bare (0001)-oriented α-Al2O3 substrate, ordered monolayer of C6H6O (R-OH → RO* + H*, R = phenyl, H* on a surface anion), 3.41 molecules per square nanometre, with 2 in the computational cell | BEEF-vdW on rev-vdW-DF2 geometries (remark: this kind of calculation missed its lab check; such changes were mostly too negative) | vacuum level shift ΔE_vac on coating, excluding band bending: 0.18 eV
the reaction PhEt* + O* → cyclo[C(CHCH3)CHCHCHCHCH]* + OH* on Mo(110), PhEt: ethylbenzene | r²SCAN+rVV10//rev-vdW-DF2 (remark: not checked against measurements) | surface reaction energy ΔE, each adsorbate in its own cell: 0.32 eV
(Ca + Ta)-doped rutile TiO2 (16-f.u. cell, Ti sites substituted with 1 Ca and 2 Ta), lowest-energy configuration found, relaxed to zero stress, space group P1, parent rutile axes with a ≤ b | LDA (remark: not checked against measurements; the rutile cell can't hold a distortion that may lower it) | a-axis length: 4.598 Å | b lattice parameter: 4.599 Å | unit-cell edge length c: 2.971 Å | volume per formula unit: 31.41 Å³ | maximum deviation of the cell angles from 90°: 0.1 deg
a-InGaZnO (In:Ga:Zn = 2:1:2), O atom (bonded to 2 In and 1 Zn; to 2 In and 2 Zn without the defect; 3.78 Å from the defect) at interstitial H (charge +1; as a hydroxyl; nearest metals Zn at 2.5 Å, Zn at 2.5 Å, Zn at 2.5 Å, In at 2.6 Å and In at 2.7 Å) | LAK on r²SCAN geometries (remark: such values missed their lab check; a learned potential made the glass; the structure isn't a minimum in HSE06) | NQCC C_Q for ¹⁷O: 2.01 MHz